Crystal, Space group, Case, Theory, Remark, Result
α-cristobalite SiO₂(101) surface with 4.9 single silanol groups per nm², -, "C atom (bonded to 3 H and In; one of 2 alike) of intact adsorbed InMe2Cl, coverage 0.61 per nm²", PBEsol ΔSCF on r2SCAN+rVV10 geometries, "its lab check passed, but had no case like this", BE(C 1s) relative to E_vac of the surface prior to adsorption (single-line experimental calibration) 289.47 eV
Si₀.₅Ge₀.₅(100) (2×1) reconstruction with one Cl on each atom of the dimers, -, "etch step (*GeCl)(*Si)2SiCl + Cl(g) → (*Si)2SiCl2 + *GeCl• (Cl• breaking the Si-Ge dimer bond, from the Si side), at a site where one Si atom starts bonded to Cl at 2.05, Si at 2.35, Si at 2.36, Ge at 2.47 Å, 1.22 nm² cell", r2SCAN+rVV10, one random arrangement of the alloy; without the halogen atom's spin-orbit coupling, zero-point energy correction to the pre-reaction adsorption energy 0.01 eV; ZPE correction to the reaction energy (separated reactants → product) 0.04 eV
aqueous species Ge(C₉H₆NO)(OH)₄⁻, -, "octahedral, singlet, ligand bound by 1 phenolic O and 1 ring N; ligand, in any protonation state: 8-hydroxyquinolinate", B3LYP-D4/C-PCM with no outer waters, -, length of the O–H bond to the most positive H atom 0.967 Å; ZPVE 483.1 kJ/mol; ligancy of Ge 6
elementary step HCOOH* → HCO* + OH* on Mo(321) at an Cl precoverage of 7.2 nm⁻², -, 1.11 nm² cell, harmonic transition-state theory on RPBE//rev-vdW-DF2, "the layer rearranges into a higher form than its reference, and a lower one may exist; the reactant is unbound in this method, so this means little", log10 of the forward rate coefficient in s⁻¹ at 200 °C 8.9; log10 of the forward rate coefficient in s⁻¹ at 300 °C 9.6; log10 of the forward rate coefficient in s⁻¹ at 400 °C 10.1
HfF4(100), -, "ligand transfer F* + In(CH3)3 → CH3* + InF(CH3)2, which hands CH3 to a top Hf atom (originally bonded to 6 F), 1.52 nm² cell", r2SCAN+rVV10, this method missed its lab check on barriers, E_a from the adsorbed state 0.06 eV; transition state energy with respect to the separated reactants -1.10 eV; E_TS − E_products(ads) 0.08 eV
splitting of surface-bound MoO₂Br₂ into adsorbed MoOBr₂ and one oxygen adatom on the silicon-terminated (110) face of Mo₃Si precovered with 17.7 molybdenum atoms per square nanometer, -, 1.35 nm² cell, RPBE//rev-vdW-DF2, "it may split as it lands; the barrier may be too high, as the path starts above the reactants' lowest state", "forward barrier E_a,fwd, referenced to the adsorbed reactant 0.60 eV"
NH2NH adsorbed on Ru(0001) precovered with 1.3 hfac per nm², -, "1.59 nm² cell, hfac: hexafluoroacetylacetonate", rev-vdW-DF2, this method missed its lab check on clean surfaces; the clean surface's cell may differ in width, weakening of adsorption relative to the clean surface (positive if weaker) -0.44 eV
Pt on Ta's site in amorphous Ta50N32O18, -, mean over sites, r²SCAN, a learned potential made the glass, Pt Bader charge -0.87 e; volume of the Bader basin of Pt 19.3 Å³; Pt magmom 0 μB; first-neighbour distance of the Pt atom 2.21 Å
O vacancy near the interface of monoclinic ZrO₂(001) on amorphous SiO₂, -, "0.6 Å into the amorphous SiO2 from interface 2, at a site bonded to 1 Si + 1 Zr, Fermi level at the VBM of monoclinic ZrO2, against O2 molecules", HSE, one site in one model; not checked against measurements, E_form(q = +1) 2.28 eV; E_form(q = 0) 5.50 eV; E_form(q = -1) 10.44 eV; E_form(q = -2) 15.98 eV
OH-terminated m-ZrO₂(001) (7.5 bridging OH nm⁻²), -, "Hf atom (in C6H16HfN2; bonded to 2 N, and to 3 O of the surface) of the adsorbed product of the step O-H* + O-Hf(NEtMe)3* → (O)2Hf(NEtMe)2* + HNEtMe (earlier: Hf(NEtMe)4 binds at O-H and loses NEtMe as HNEtMe), coverage 0.93 per nm²", HSE06 ΔSCF on r2SCAN+rVV10 geometries, "its lab check passed, but had no case like this; its calibration, in a metal, may not carry over; the product may have lower forms; less sure for a transition metal in a compound", BE(Hf 4f7/2) relative to E_vac of the surface prior to adsorption (single-line experimental calibration) 20.68 eV
arsenic triselenide, #12, "Nb_As center, on the 4i site with 6 Se neighbours at a mean 2.68 Å", DD-RSH-CAM, less sure for a partly filled d or f shell; a charge may not be stable; this method missed its lab check, ε(1-/2-) − E_v 0.93 eV; E_c − ε(1-/2-) 0.00 eV
α-quartz germanium dioxide, #152, "Zrᵢ center, in the lowest form on its migration path", r²SCAN, a rival form or path lies close; an unsure charge correction; not checked against measurements, "relaxation volume for q = +4, E_F at the VBM -7.2 Å³; relaxation volume in charge state +4 with the Fermi level at the conduction band minimum 19.5 Å³"
clean Si(001)-(2×1) surface, -, "band of the Si-N stretch of NH2 bonded to Si (one mode per cell) at the reacting site after the step NH3(g) → NH2* + H* (at the two atoms of one dimer (bare Si and bare Si)), 2.4 nm² cell", rev-vdW-DF2, the product may have lower forms, harmonic frequency ω 810 1/cm
HfZrO4, Pc, "C on O's site next to La on Hf's site, polar orthorhombic phase, Hf and Zr in alternate (001) planes, charge +1, on the O site with 2 Hf at 2.12 to 2.24 Å and 2 Zr at 2.15 to 2.26 Å, atom: O with 1 C at 1.50 Å, 2 Zr at 2.18 to 2.32 Å and 2 Hf at 2.30 to 2.76 Å, 1.5 Å from the defect", HSE06 ΔSCF on r2SCAN geometries, such values missed their lab check, O 1s XPS chemical shift vs. the equivalent site in the defect-free crystal 1.67 eV; ΔE_B(O 1s) relative to the perfect-crystal O site average 1.92 eV
a-In-Zn-O (cation ratio In:Zn = 5:1), -, "O atom (bonded to 4 In; 2.94 Å from the defect) at an O vacancy (charge +2; the missing O was bonded to 4 In; nearest metals In at 2.3 Å, In at 2.7 Å, In at 2.7 Å, In at 2.9 Å and In at 3.5 Å)", r²SCAN, "not checked against measurements; a learned potential made the glass; includes a lasting rearrangement of the glass; without the cell's charged background, about 0.2 eV higher per unit of positive charge; with the core hole its sign may differ", "initial-state O 1s core-level binding energy shift relative to the O average in the defect-free film 0.37 eV; initial-state contribution to the O 1s binding energy shift, referenced to the same atom with no defect present 0.16 eV"
the reaction Rh(MeCp)(chd)* → Rh(cyclo[CH2CHCHCHCHCH])(MeCp)* + H* on Rh(211) precovered with 7.3 CO per nm², -, "1.78 nm² cell, chd: 1,3-cyclohexadiene", harmonic transition-state theory on optB88-vdW//rev-vdW-DF2, "the same calculation in rev-vdW-DF2 missed its lab check on clean surfaces' barriers; the barrier may be too low, as DFT didn't follow the whole path; may be too fast, as any rise to the separated fragments isn't counted", "log10 of the forward rate coefficient in s⁻¹ at 200 °C 6.9; log10 of the forward rate coefficient in s⁻¹ at 300 °C 8.1; log10 of the forward rate coefficient in s⁻¹ at 400 °C 9.0; log10 of the reactive sticking coefficient at 300 °C, neglecting site blocking by the layer 0.0"
gaseous SnH3(NHMe), -, name: trihydrido(methylamido)tin, G0W0@ωB97X-D3(BJ)//ωB97X-D3(BJ), not checked against measurements, "BE of occupied level 2 (levels counted from the highest, degeneracies grouped) 11.6 eV; BE of occupied level 3 (levels counted from the highest, degeneracies grouped) 11.9 eV; BE of occupied level 4 (levels counted from the highest, degeneracies grouped) 12.1 eV; BE of occupied level 5 (levels counted from the highest, degeneracies grouped) 14.1 eV; BE of occupied level 6 (levels counted from the highest, degeneracies grouped) 14.8 eV; BE of occupied level 7 (levels counted from the highest, degeneracies grouped) 15.8 eV"
CH3C(CH2)OH adsorbed on Al-terminated NiAl(100), -, -, detailed balance with unit sticking on r2SCAN+rVV10//rev-vdW-DF2, the same calculation in rev-vdW-DF2 missed its lab check on binding energies, log10(k_des/s⁻¹) at 200 °C -8.4; log10(k_des/s⁻¹) at 300 °C -3.8; log10(k_des/s⁻¹) at 400 °C -0.6
wurtzite ZnO with Mn on 25% of the cation sites, -, "stress-free, one quasi-random Zn36Mn12O48 cell", r2SCAN+rVV10, an electronic state is unsure, Zn effective coordination number 4.0; average bond length l_av of Zn 1.970 Å; Mn effective coordination number 4.0; average bond length l_av of Mn 2.037 Å; O effective coordination number 4.0; average bond length l_av of O 1.985 Å
clean α-Al₂O₃(0001), -, "Br atom (bonded to Ti, and to Al of the surface; Br-Ti 2.63 Å, Br-surface Al 2.41 Å) of intact adsorbed TiBr4, coverage 0.73 per nm²", PBEsol ΔSCF on r2SCAN+rVV10 geometries, "its lab check passed, but had no case like this; partly dissociated, with a bond stretched by over 18%", BE(Br 3d5/2) relative to E_vac of the surface prior to adsorption (single-line experimental calibration) 74.92 eV
nickel, #225, "unsupported Ø 0.48 nm nanowire with [100] axial orientation, made, 6 atoms per repeat, 300 K, current along the wire", r2SCAN on rescaled PBEsol geometries, not checked against measurements, ballistic Landauer conductance 3.00 G₀; area-specific ballistic conductance G_bal/A 1.28 ×10¹⁵ S/m²; per-area ballistic conductance ratio (G/A)/(G/A)_bulk 0.762; ratio of electrical conductivity to that of the bulk for a common constant relaxation time 1.20; relative contribution of the majority spin channel to the total ballistic conductance 50 %
clean (1̄11) face of HfO₂ in the monoclinic phase, -, "Cl atom (in Cl2Si; bonded to Si, and to Hf of the surface) of the adsorbed product of the step SiCl3* → SiCl2* + Cl* (earlier: Si2Cl6 dissociates at its bond to SiCl3; SiCl3 = trichlorosilyl), coverage 0.76 per nm²", r2SCAN ΔSCF on r2SCAN+rVV10 geometries, not checked against measurements; the product may have lower forms, "Cl 2p3/2 XPS chemical shift referenced to the Cl atom bonded to Si in the free Si₂Cl₆ molecule -1.00 eV; Cl 2p3/2 CLS in the initial-state approximation, relative to Cl bonded to Si in isolated Si₂Cl₆ molecules 0.15 eV; electronic relaxation part of the chlorine 2p3/2 XPS shift, referenced to Cl attached to Si in Si₂Cl₆ vapour -1.15 eV"
clean RuAl(110) slab, -, "surface Ru atom (bonded to 6 Al and 4 Ru, and to N of the adsorbate; 0.1 Å above the adsorbate-free surface's top heavy atom) beside intact adsorbed EtNH2, coverage 1.00 per nm²", PBEsol ΔSCF on r2SCAN+rVV10 geometries, "its lab check passed, but had no case like this", Ru 3d5/2 core-level shift with respect to the substrate line 0.20 eV
a-InGaZnO (In:Ga:Zn = 2:1:1), -, "O atom (of a hydroxyl; neighbours Zn at 2.07 Å (which has 4 O), Zn at 2.07 Å (4 O), In at 2.45 Å (4 O); H at 0.971 Å; 0.97 Å from the defect) at interstitial H (charge -1; as a hydroxyl; nearest metals Zn at 2.4 Å, Zn at 2.4 Å, Ga at 2.8 Å, In at 2.9 Å and Ga at 3.0 Å)", HSE06 on r2SCAN geometries, "such values missed their lab check; a learned potential made the glass; it may ionize in a larger cell; metals trap two of the electrons, and in HSE06 such forms are almost never as stable as charge +1", ¹⁷O quadrupolar coupling constant C_Q -6.09 MHz; η_Q 0.84
β-Ga2O3, C2/m, "In on Ga's site next to interstitial O, charge -1, spin 1/2, on the Ga site with 6 O at a mean 2.00 Å, about C1 symmetry, nucleus: O with 2 Ga at 1.85 to 1.86 Å and 1 In at 2.11 Å, 2.16 Å from the atom with the most spin", r2SCAN on HSE06 geometries, this charge is never the stable one, eQV_zz/h at the ¹⁷O nucleus -2.16 MHz; net spin within the atom's Voronoi cell 0.204 electrons
bare Cu(100), -, "O atom (bonded to C, and to Cu of the surface; accepting an H bond from O) of intact adsorbed hexafluoroacetylacetone (enol), coverage 0.99 per nm²", PBEsol ΔSCF on r2SCAN+rVV10 geometries, not checked against measurements, "core-level O 1s binding-energy shift (relative to O bonded to C in gaseous Hhfac, after adding the adsorbate-free surface's work function) -3.43 eV"
a bilayer of HfSSe (Se-Hf-S from the bottom) on SnS2 in AbC BcA stacking, -, "sites lettered from the bottom, anions in capitals, strained to a common lattice", rev-vdW-DF2, not checked against measurements, electrostatic potential offset between vacuum plateaus (top minus bottom) 126.5 mV; interlayer C-mode frequency (rigid-layer approximation) 14.1 1/cm; rigid-layer breathing mode frequency 31.4 1/cm
an extra C atom in amorphous Ru70Ta30, -, "in one cell, at the most stable site, with nearby atoms Ru 1.98, Ru 2.01, Ru 2.12, Ru 2.14, Ta 2.15, Ta 2.31 Å away, without zero-point energy", PBEsol on rescaled r2SCAN geometries, not checked against measurements; a learned potential made the glass, "heat of solution per atom at the most favorable site, relative to diamond -0.33 eV"
"Cl-substituted ZnTe (F-43m, Te-site dopant fraction 6.25%, dopant concentration 1.1×10²¹ cm⁻³)", -, "periodic array of neutral dopants, at the undoped r2SCAN+rVV10 lattice, no spin-orbit coupling", LAK on r2SCAN geometries, not checked against measurements, doping-induced shift of the lowest level of the split conduction band edge -0.440 eV; spectral weight of the lowest sublevel of the split CBM 79 %; shift with doping of the next-to-lowest level of the split conduction band minimum (CBM) 0.486 eV; spectral weight of the second-lowest level of the split conduction band edge 14 %
a-InGaZnO (In:Ga:Zn = 1:4:1), -, "O atom (bonded to 2 Ga and 1 Zn; 2.70 Å from the defect) at an O vacancy holding one H (charge -1; as H on metal; the missing O was bonded to 2 Ga and 1 Zn; nearest metals Ga at 1.5 Å, Ga at 1.5 Å, Zn at 2.1 Å, Zn at 3.5 Å and Zn at 3.6 Å)", r²SCAN, "such values missed their lab check; a learned potential made the glass; metals trap two of the electrons, and in HSE06 such forms are almost never as stable as charge +1", ¹⁷O quadrupolar coupling constant C_Q 5.92 MHz; η_Q 0.36
4H-silicon carbide, -, "Be_Si-Oᵢ complex, 4H polytype, charge -1, spin 1/2, on the quasi-cubic site of Si, about Cs symmetry, nucleus: Si with 1 O at 1.67 Å and 3 C at 1.83 to 1.87 Å, 2.49 Å from the atom with the most spin", PBEsol on HSE06 geometries, the isotropic part lacks core polarization, A_iso(²⁹Si) -52.8 MHz; anisotropic part b of the silicon-29 hyperfine interaction (where A∥ = a + 2b) -2.11 MHz
interstitial O near the interface of amorphous ZrO2 on amorphous Al2O3, -, "2.6 Å into the amorphous Al2O3 from interface 2, bonded to 2 Al + 1 O at charge +2, bonded to 3 Al at charge -2", HSE, one site in one model; the defect moves or rebonds away from this site; its depth differs with its charge, "total spin moment in charge state -2 0.00 μB; O–Al bond length, the shortest bond of the O atom, in charge state -2 1.785 Å; q_IAO(O), charge state -2 -0.89 e"